According to DFT-HSE06, the In_Hf–F_O complex in monoclinic HfO2 (remark: shallow levels aren't counted) has a highest thermodynamically stable charge state of 1 e and a min. stable charge state of -2 e. According to r2SCAN with HSE06 band edges, the point defect Li_Ca in CaIn2O4 [Fd-3m, No. 227] (at the chemical potential limit most favorable to the defect) (remark: further charges may be stable) has a defect formation enthalpy with the Fermi energy at midgap of 1.20 eV. According to r2SCAN+rVV10 with HSE06 band edges, the point defect S_Cd in ordered CdSe0.25S0.75 [R3m, No. 160] (at (0, 0, 0.5), Wyckoff 3a) (remark: further charges may be stable) has an emission linewidth at 300 K for electron capture by the +1 charge state of 0.40 eV. At the DFT-HSE06 level, the point defect Mg_Cu in P-phase Cu2MoS4 (remark: further charges may be stable) shows an ε(+1/0) − E_v of 1.04 eV and an E_c − ε(+1/0) of 0.79 eV. At the r2SCAN+U level, BiNiO3 [P-1] shows a mean atomic volume of 11.8 Å^3/atom. At the DFT-r2SCAN level, a (110)-oriented Ba2CaMoO6 surface [Fm-3m, No. 225] (terminated by 2 O over Ba2CaMoO2, from the bulk band edges) shows a VBM depth below vacuum of 5.63 eV. According to r2SCAN+rVV10, a random mixed crystal of Bi0.5Tb1.5S3 [Pnma, No. 62] has a formation energy of -1.93 eV per atom. At the r2SCAN with HSE06 band edges level, interstitial V in beta-AgVO3 [Cm] (in equilibrium with the phases into which the crystal would decompose) shows a defect formation energy at the valence band maximum (q = -1) of 7.84 eV.